First-principles data

When In3CrF6 in Pmn21 is calculated with harmonic phonons (r2SCAN+U, with PBEsol+U's Born charges), the lowest optical phonon at Γ (negative if imaginary) by r2SCAN+U is 21 cm⁻¹, the highest phonon at Γ without the LO shift by r2SCAN+U is 532 cm⁻¹, the lowest phonon among the waves that double the cell (negative if imaginary) by r2SCAN+U is 15 cm⁻¹, the most imaginary phonon (negative, or 0 if there is none) by r2SCAN+U is 0 cm⁻¹, the top of the phonon spectrum by r2SCAN+U is 547 cm⁻¹ and the mean phonon frequency by r2SCAN+U is 210 cm⁻¹.
When Nd8BiCr7O24 in P-1 is calculated with harmonic phonons (r2SCAN+U, with PBEsol+U's Born charges), the lowest optical phonon at Γ (negative if imaginary) by r2SCAN+U is 71 cm⁻¹, the highest phonon at Γ without the LO shift by r2SCAN+U is 704 cm⁻¹, the lowest phonon among the waves that double the cell (negative if imaginary) by r2SCAN+U is 52 cm⁻¹, the most imaginary phonon (negative, or 0 if there is none) by r2SCAN+U is 0 cm⁻¹, the top of the phonon spectrum by r2SCAN+U is 719 cm⁻¹ and the mean phonon frequency by r2SCAN+U is 331 cm⁻¹.
We ran harmonic phonons (r2SCAN+U, with PBEsol+U's Born charges) on MoP2O7 in Pa-3 and found that its lowest optical phonon at Γ (negative if imaginary) by r2SCAN+U is -191 cm⁻¹, its highest phonon at Γ without the LO shift by r2SCAN+U is 1288 cm⁻¹, its lowest phonon among the waves that double the cell (negative if imaginary) by r2SCAN+U is -253 cm⁻¹, its most imaginary phonon (negative, or 0 if there is none) by r2SCAN+U is -253 cm⁻¹ and its top of the phonon spectrum by r2SCAN+U is 1293 cm⁻¹.
We ran harmonic phonons (r2SCAN+U, with PBEsol+U's Born charges) on Ba3Fe2O6 in R-3 and found that its lowest optical phonon at Γ (negative if imaginary) by r2SCAN+U is -83 cm⁻¹, its highest phonon at Γ without the LO shift by r2SCAN+U is 765 cm⁻¹, its lowest phonon among the waves that double the cell (negative if imaginary) by r2SCAN+U is -106 cm⁻¹, its most imaginary phonon (negative, or 0 if there is none) by r2SCAN+U is -106 cm⁻¹ and its top of the phonon spectrum by r2SCAN+U is 770 cm⁻¹.
We ran harmonic phonons (r2SCAN+U, with PBEsol+U's Born charges) on Rb2NpO4 in I4/mmm and found that its lowest optical phonon at Γ (negative if imaginary) by r2SCAN+U is 81 cm⁻¹, its highest phonon at Γ without the LO shift by r2SCAN+U is 669 cm⁻¹, its lowest phonon among the waves that double the cell (negative if imaginary) by r2SCAN+U is 22 cm⁻¹, its most imaginary phonon (negative, or 0 if there is none) by r2SCAN+U is 0 cm⁻¹, its top of the phonon spectrum by r2SCAN+U is 764 cm⁻¹ and its mean phonon frequency by r2SCAN+U is 247 cm⁻¹.